DFT results

| Crystal | Symmetry | Method | Result |
|---|---|---|---|
| AuRhO2 | R-3m | r2SCANh | energy of formation -0.70 eV/atom |
| AsMn2Ni2Si | R3m | DFT (r2SCAN) | net moment 1.19 μB/atom |
| MgTaO3 | R32 | DFT (r2SCAN) | net moment 0.00 μB/atom |
| HfRu3 | Pm-3m | DFT (r2SCAN) | net moment 0.00 μB/atom |
| ordered Bi2Te0.5S2.5 | P21/m | r2SCAN+rVV10 | volume 27.8 Å³/atom |
| Y9Sb7O24 | R3 | DFT (r2SCAN) | bulk modulus 68 GPa |
| Cu2O6Sr2Y | I4/mmm | DFT (r2SCAN) | net moment 0.00 μB/atom |
| BaMg2Sb2 | P-3m1 | hybrid DFT (HSE06) | calculated band gap 1.36 eV |